LDA+SOC gives delta′-NbN (P63/mmc) a density of states within about 0.2 eV of the Fermi level of 0.202 states/eV per atom. DFT (PBE) predicts that Si₂CGe (P3m1, no. 156) (+2% biaxial strain parallel to (10-10)) has a density of states within about 0.2 eV of the Fermi level of 0.239 states/eV per atom and a mean in-plane stress, positive in tension of 3.956 GPa. DFT (r2SCAN) gives CoPtNi (P3m1, no. 156) a density of states within about 0.2 eV of the Fermi level of 0.964 states/eV per atom, a mean Fermi velocity of 3.835 10⁵ m/s, a spin polarisation near the Fermi level of -68.37 % and a largest spin moment on one atom of 2.001 μB. r²SCAN+D3(BJ) gives MgSnBi₂ (R3m, no. 160) (remark: doubtful) a density of states within about 0.2 eV of the Fermi level of 0.137 states/eV per atom. DFT (PBE) predicts that Ta₂N (I4₁/amd, no. 141) has a density of states within about 0.2 eV of the Fermi level of 0.388 states/eV per atom. DFT (PBE) predicts that Co4SiGe (P-6m2) has a density of states within about 0.2 eV of the Fermi level of 0.987 states/eV per atom. DFT (PBE) gives Ni₆GaSn (P-6m2, no. 187) (+3.6% biaxial strain parallel to (0001)) (remark: doubtful) a density of states within about 0.2 eV of the Fermi level of 0.780 states/eV per atom. DFT (PBEsol) predicts that NbWCo₄ (F-43m, no. 216) has a density of states within about 0.2 eV of the Fermi level of 1.684 states/eV per atom, a spin polarisation near the Fermi level of -7.46 % and a largest spin moment on one atom of 0.196 μB. DFT (r2SCAN) gives HfZr2VN4 (Pmm2) a density of states within about 0.2 eV of the Fermi level of 0.295 states/eV per atom, a spin polarisation near the Fermi level of 1.32 % and a largest spin moment on one atom of 2.076 μB. DFT (PBEsol) gives Cr₃AuZn₂ (P-3m1, no. 164) a density of states within about 0.2 eV of the Fermi level of 0.872 states/eV per atom, a spin polarisation near the Fermi level of 28.57 % and a largest spin moment on one atom of 3.010 μB. DFT (LDA) predicts that HfZrTiSe₆ (P3m1, no. 156) (remark: doubtful) has a density of states within about 0.2 eV of the Fermi level of 0.189 states/eV per atom. r²SCAN+rVV10 gives CoNiSn4 (P4/mmm) a density of states within about 0.2 eV of the Fermi level of 0.308 states/eV per atom.